With HSE06 with spin-orbit coupling where it matters, at 300 K, we obtain for cubic Si3P2S3 in Fm-3m, #225 (carriers: electrons) an electron density-of-states effective mass (HSE06) of 1.53 m_e.

Calculations on orthorhombic PoO(TeO3) in Pca21, #29 (carriers: electrons) with HSE06 with spin-orbit coupling where it matters, at 300 K yield an electron density-of-states effective mass (HSE06) of 0.60 m_e.

With HSE06 with spin-orbit coupling where it matters, at 300 K, we obtain for orthorhombic Ga2GeO5 in Pnnm, #58 an electron density-of-states effective mass (HSE06) of 0.32 m_e.

With HSE06 with spin-orbit coupling where it matters, at 300 K, we obtain for orthorhombic BeGeN2 in Pmc21, #26 an electron density-of-states effective mass (HSE06) of 0.31 m_e.

With HSE06 with spin-orbit coupling where it matters, at 300 K, we obtain for AgGaO2 in Pna21 an electron density-of-states effective mass (HSE06) of 0.28 m_e.

Calculations on monoclinic Sr2Be(SO4)(OH)2F2 in C2, #5 with HSE06 with spin-orbit coupling where it matters, at 300 K yield an electron density-of-states effective mass (HSE06) of 0.53 m_e.

Calculations on Ga4Al2O9 in C2/m (carriers: electrons) with HSE06 with spin-orbit coupling where it matters, at 300 K yield an electron density-of-states effective mass (HSE06) of 0.36 m_e.

Calculations on trigonal Al2Ge3O9 in P321, #150 (carriers: electrons) with HSE06 with spin-orbit coupling where it matters, at 300 K yield an electron density-of-states effective mass (HSE06) of 0.48 m_e.

Calculations on cubic SnTe3O8 in Ia-3, #206 with HSE06 with spin-orbit coupling where it matters, at 300 K yield an electron density-of-states effective mass (HSE06) of 0.75 m_e.

Calculations on monoclinic CaC2-II with HSE06 with spin-orbit coupling where it matters, at 300 K yield an electron density-of-states effective mass (HSE06) of 0.56 m_e.

Calculations on Ga2TaSbO8 in P2/c with HSE06 with spin-orbit coupling where it matters, at 300 K yield an electron density-of-states effective mass (HSE06) of 4.16 m_e.

Calculations on B1 BaO with HSE06 with spin-orbit coupling where it matters, at 300 K yield an electron density-of-states effective mass (HSE06) of 1.16 m_e.

With HSE06 with spin-orbit coupling where it matters, at 300 K, we obtain for monoclinic YBO3 (carriers: electrons) an electron density-of-states effective mass (HSE06) of 2.50 m_e.

Calculations on orthorhombic neodymium bismuth titanium oxide Nd2Bi2Ti3O12 in Aea2, #41 with HSE06 with spin-orbit coupling where it matters, at 300 K (remark: without spin-orbit coupling) yield an electron density-of-states effective mass (HSE06) of 1.25 m_e.

Calculations on triclinic strontium tin tungsten oxide Sr15SnW8O40 in P1, #1 (carriers: both) with HSE06 with spin-orbit coupling where it matters, at 300 K yield an electron density-of-states effective mass (HSE06) of 4.74 m_e and a HSE06 hole DOS mass of 10.31 m_e.

With HSE06 with spin-orbit coupling where it matters, at 300 K, we obtain for orthorhombic magnesium cadmium oxide Mg3CdO4 in Cmmm, #65 an electron density-of-states effective mass (HSE06) of 0.31 m_e.

With HSE06 with spin-orbit coupling where it matters, at 300 K, we obtain for orthorhombic SrSO4 in Cmcm, #63 an electron density-of-states effective mass (HSE06) of 0.51 m_e.

With HSE06 with spin-orbit coupling where it matters, at 300 K, we obtain for BeSi4O9 in C2 an electron density-of-states effective mass (HSE06) of 0.51 m_e.

With HSE06 with spin-orbit coupling where it matters, at 300 K, we obtain for orthorhombic SbO(AsO4) in P212121, #19 (carriers: electrons) an electron density-of-states effective mass (HSE06) of 0.41 m_e.

With HSE06 with spin-orbit coupling where it matters, at 300 K, we obtain for Ba2MgSi2O7 in P-421m an electron density-of-states effective mass (HSE06) of 0.48 m_e.

Calculations on cubic GeTe3O8 in Ia-3, #206 (carriers: electrons) with HSE06 with spin-orbit coupling where it matters, at 300 K yield an electron density-of-states effective mass (HSE06) of 1.06 m_e.

With HSE06 with spin-orbit coupling where it matters, at 300 K, we obtain for ZnSO4 in I-4 an electron density-of-states effective mass (HSE06) of 0.59 m_e.

Calculations on tetragonal strontium magnesium carbide SrMgC4 in P42/nnm, #134 with HSE06 with spin-orbit coupling where it matters, at 300 K yield an electron density-of-states effective mass (HSE06) of 0.96 m_e.

Calculations on monoclinic calcium neodymium gallium oxide CaNdGa3O7 in P21, #4 with HSE06 with spin-orbit coupling where it matters, at 300 K (remark: without spin-orbit coupling) yield an electron density-of-states effective mass (HSE06) of 0.40 m_e.

With HSE06 with spin-orbit coupling where it matters, at 300 K, we obtain for MgZn7O8 in P3m1 an electron density-of-states effective mass (HSE06) of 0.27 m_e.

Calculations on Sr3(AsO4)2 in R-3m with HSE06 with spin-orbit coupling where it matters, at 300 K yield an electron density-of-states effective mass (HSE06) of 0.41 m_e.

With HSE06 with spin-orbit coupling where it matters, at 300 K, we obtain for CaNdAlO4 in P4/nmm (remark: without spin-orbit coupling) an electron density-of-states effective mass (HSE06) of 0.80 m_e.

With HSE06 with spin-orbit coupling where it matters, at 300 K, we obtain for hexagonal indium aluminum oxide InAlO3 in P63/mmc, #194 (carriers: electrons) an electron density-of-states effective mass (HSE06) of 0.30 m_e.

Calculations on Ba5(AsO4)3F in P63/m (carriers: electrons) with HSE06 with spin-orbit coupling where it matters, at 300 K yield an electron density-of-states effective mass (HSE06) of 0.44 m_e.

Calculations on calcite-type InBO3 with HSE06 with spin-orbit coupling where it matters, at 300 K yield an electron density-of-states effective mass (HSE06) of 0.46 m_e.

With HSE06 with spin-orbit coupling where it matters, at 300 K, we obtain for rhombohedral Ba3(AsO4)2 in R-3m, #166 an electron density-of-states effective mass (HSE06) of 0.40 m_e.

With HSE06 with spin-orbit coupling where it matters, at 300 K, we obtain for Ca3MgCdO5 in Cm an electron density-of-states effective mass (HSE06) of 0.38 m_e.